When Cs2PuBrCl5 [Cm] is calculated with DFT (PBEsol), the mean distance from Cl to its nearest neighbour is 2.569 Å and the mean distance from Br to its nearest neighbour is 2.734 Å. We ran HSE06 hybrid DFT on Rb₂PdCl₂FBr [Amm2, orthorhombic] and found that its mean distance from Cl to its nearest neighbour is 2.308 Å. When Cs2ThBr2Cl3I [Fmm2] is calculated with r2SCAN meta-GGA, the mean distance from Cl to its nearest neighbour is 2.669 Å. When AgTlSnCl₅F [P1, triclinic] is calculated with r2SCAN meta-GGA, the mean distance from Cl to its nearest neighbour is 2.453 Å. When KTlCu₂Br₂Cl₂ [C2, monoclinic] is calculated with r2SCAN meta-GGA, the mean distance from Cl to its nearest neighbour is 2.127 Å and the mean distance from Br to its nearest neighbour is 2.259 Å. When PtCl₃I [C2/m, monoclinic] is calculated with rVV10, the mean distance from Cl to its nearest neighbour is 2.405 Å. We ran r2SCAN meta-GGA on Cs₂CaI₃Cl [Immm, orthorhombic] and found that its mean distance from Cl to its nearest neighbour is 2.697 Å. We ran r2SCAN meta-GGA on Fr₂NbSeI₃Cl₂ [Cm, monoclinic] and found that its mean distance from Cl to its nearest neighbour is 2.476 Å and its mean distance from I to its nearest neighbour is 2.848 Å. When Rb₂MgI₃Cl [Immm, orthorhombic] is calculated with r2SCAN meta-GGA, the mean distance from Cl to its nearest neighbour is 2.498 Å. When K2AuBr2Cl2 [Cmmm] is calculated with r2SCAN meta-GGA, the mean distance from Cl to its nearest neighbour is 2.431 Å. When AgAuCl₄ [C2/c, monoclinic] is calculated with r2SCAN+D3(BJ), the mean distance from Cl to its nearest neighbour is 2.308 Å. When CaInAlCl₅F [P1, triclinic] is calculated with r2SCAN meta-GGA, the mean distance from Cl to its nearest neighbour is 2.355 Å.